Calculated properties

| compound | theory | remark | result |
|---|---|---|---|
| gas-phase conversion of SiH3N(CH3)2 to SiH3NHC(CH3)3 via protonolysis by (CH3)3CNH2 with release of HN(CH3)2 | transition-state theory with Eckart tunneling on PW6B95-D3(BJ)//ωB97X-D3(BJ) | the same calculation in ωB97M-V missed its lab check on rates | log10 k_HPL at 100 °C (k in cm³/molecule/s) -30.4; log10 k_HPL at 200 °C (k in cm³/molecule/s) -27.5; log10 k_HPL at 300 °C (k in cm³/molecule/s) -25.5; log10 k_HPL at 400 °C (k in cm³/molecule/s) -24.0 |
| ligand-exchange pathway from WBr5 + SiCl4 to WBr4Cl + SiBrCl3 in the gas phase | transition-state theory with Eckart tunneling on r2SCAN-D4//ωB97X-D3(BJ) | not checked against measurements; strong spin-orbit coupling is left out | log10 k_HPL at 100 °C (k in cm³/molecule/s) -28.5; log10 k_HPL at 200 °C (k in cm³/molecule/s) -25.8; log10 k_HPL at 300 °C (k in cm³/molecule/s) -24.1; log10 k_HPL at 400 °C (k in cm³/molecule/s) -22.8 |
| the gas-phase protolysis WCl5 + PH3 → W(PH2)Cl4 + HCl | transition-state theory with Eckart tunneling on PBE0-D3(BJ)//ωB97X-D3(BJ) | the same calculation in ωB97M-V missed its lab check on rates; strong spin-orbit coupling is left out | log10 k_HPL at 100 °C (k in cm³/molecule/s) -21.1; log10 k_HPL at 200 °C (k in cm³/molecule/s) -19.5; log10 k_HPL at 300 °C (k in cm³/molecule/s) -18.4; log10 k_HPL at 400 °C (k in cm³/molecule/s) -17.5 |
| ligand-exchange pathway from B(CH2CH3)2(CH3) + Zn(C2H5)2 to B(CH2CH3)3 + Zn(C2H5)(CH3) in the gas phase | transition-state theory with Eckart tunneling on ωB97M-V//ωB97X-D3(BJ) | not checked against measurements | log10 k_HPL at 100 °C (k in cm³/molecule/s) -19.4; log10 k_HPL at 200 °C (k in cm³/molecule/s) -18.8; log10 k_HPL at 300 °C (k in cm³/molecule/s) -18.4; log10 k_HPL at 400 °C (k in cm³/molecule/s) -18.1 |
| the gas-phase protolysis Al(CH3)ClF + HF → AlClF2 + CH4 | transition-state theory with Eckart tunneling on PW6B95-D3(BJ)//ωB97X-D3(BJ) | the same calculation in ωB97M-V missed its lab check on rates; overstated, as the saddle lies below the reactants | log10 k_HPL at 100 °C (k in cm³/molecule/s) -11.2; log10 k_HPL at 200 °C (k in cm³/molecule/s) -11.6; log10 k_HPL at 300 °C (k in cm³/molecule/s) -11.8; log10 k_HPL at 400 °C (k in cm³/molecule/s) -12.0 |
| protonolysis channel of the gas-phase RuF5 + (CH3)3CNH2 reaction leading to Ru((CH3)3CNH)F4 + HF | transition-state theory with Eckart tunneling on r2SCAN-D4//ωB97X-D3(BJ) | the same calculation in ωB97M-V missed its lab check on rates; in ωB97M-V at 300 °C it's limited by collisions, so only an upper bound; needs a change of spin, so may be far slower; overstated, as the saddle lies below the reactants | base-10 logarithm of the bimolecular rate constant in cm³/(molecule·s) at 100 °C for the quartet pathway in the high-pressure limit -9.5; base-10 logarithm of the bimolecular rate constant in cm³/(molecule·s) at 200 °C for the quartet pathway in the high-pressure limit -9.5; base-10 logarithm of the bimolecular rate constant in cm³/(molecule·s) at 300 °C for the quartet pathway in the high-pressure limit -9.4; base-10 logarithm of the bimolecular rate constant in cm³/(molecule·s) at 400 °C for the quartet pathway in the high-pressure limit -9.4 |
| gas-phase reaction of Al(CH3CH(CH3)O)(CH3)I with HI to form Al(CH3CH(CH3)O)I2 and CH4 | transition-state theory with Eckart tunneling on r2SCAN-D4//ωB97X-D3(BJ) | the same calculation in ωB97M-V missed its lab check on rates | log10 k_HPL at 100 °C (k in cm³/molecule/s) -15.8; log10 k_HPL at 200 °C (k in cm³/molecule/s) -15.5; log10 k_HPL at 300 °C (k in cm³/molecule/s) -15.2; log10 k_HPL at 400 °C (k in cm³/molecule/s) -15.0 |
| gas-phase protolysis Si(CH3)(N(CH3)2)(OCH3)2 + CH3OH → Si(N(CH3)2)(OCH3)3 + CH4 | transition-state theory with Eckart tunneling on ωB97M-V//ωB97X-D3(BJ) | this method missed its lab check on rates | log10 k_HPL at 100 °C (k in cm³/molecule/s) -38.8; log10 k_HPL at 200 °C (k in cm³/molecule/s) -34.1; log10 k_HPL at 300 °C (k in cm³/molecule/s) -30.9; log10 k_HPL at 400 °C (k in cm³/molecule/s) -28.6 |
| reaction ScBr3(g) + Si2Cl6(g) → Sc(SiCl3)Br2(g) + SiBrCl3(g) | transition-state theory with Eckart tunneling on PW6B95-D3(BJ)//ωB97X-D3(BJ) | not checked against measurements | log10 k_HPL at 100 °C (k in cm³/molecule/s) -23.5; log10 k_HPL at 200 °C (k in cm³/molecule/s) -21.9; log10 k_HPL at 300 °C (k in cm³/molecule/s) -20.8; log10 k_HPL at 400 °C (k in cm³/molecule/s) -20.0 |
| homogeneous gas reaction WOF4 + SiF2 → WO(SiF3)F3 (bond insertion) | transition-state theory with Eckart tunneling on PBE0-D3(BJ)//ωB97X-D3(BJ) | the same calculation in ωB97M-V missed its lab check on rates; overstated, as the saddle lies below the reactants; may be far slower at low pressure | log10 k_HPL at 100 °C (k in cm³/molecule/s) -13.3; log10 k_HPL at 200 °C (k in cm³/molecule/s) -13.5; log10 k_HPL at 300 °C (k in cm³/molecule/s) -13.6; log10 k_HPL at 400 °C (k in cm³/molecule/s) -13.6 |
| gas-phase conversion of NbHCl4 to NbH2Cl3 via protonolysis by H2 with release of HCl | transition-state theory with Eckart tunneling on r2SCAN-D4//ωB97X-D3(BJ) | the same calculation in ωB97M-V missed its lab check on rates | log10 k_HPL at 100 °C (k in cm³/molecule/s) -29.4; log10 k_HPL at 200 °C (k in cm³/molecule/s) -25.6; log10 k_HPL at 300 °C (k in cm³/molecule/s) -23.2; log10 k_HPL at 400 °C (k in cm³/molecule/s) -21.5 |
| the gas-phase protolysis Sn(CH3)2F2 + HF → Sn(CH3)F3 + CH4 | transition-state theory with Eckart tunneling on ωB97M-V//ωB97X-D3(BJ) | this method missed its lab check on rates | log10 k_HPL at 100 °C (k in cm³/molecule/s) -26.5; log10 k_HPL at 200 °C (k in cm³/molecule/s) -23.7; log10 k_HPL at 300 °C (k in cm³/molecule/s) -21.8; log10 k_HPL at 400 °C (k in cm³/molecule/s) -20.5 |